Simulation summary

| compound | space group | method | remark | electron mean free path λ along a at 295 K, from the ρλ product and the phonon-limited resistivity [nm] | electron mean free path λ along b at 295 K, from the ρλ product and the phonon-limited resistivity [nm] | phonon-limited electron mean free path at 295 K along the c axis, calculated as ρλ divided by the phonon-limited resistivity [nm] | current-weighted electron mean free path along the a axis at 295 K [nm] | current-weighted electron mean free path along the b axis at 295 K [nm] | current-weighted electron mean free path along the c axis at 295 K [nm] |
|---|---|---|---|---|---|---|---|---|---|
| CdPt₂Ca₂ | Immm | r2SCAN + Boltzmann transport | this method missed its lab check | 13.1 | 13.4 | 15.3 | 14.1 | 14.4 | 16.6 |
| Cu₂Lu | Imma | r2SCAN+SOC + Boltzmann transport | the same calculation in r2SCAN missed its lab check | 6.25 | 6.60 | 5.61 | 7.23 | 7.63 | 6.29 |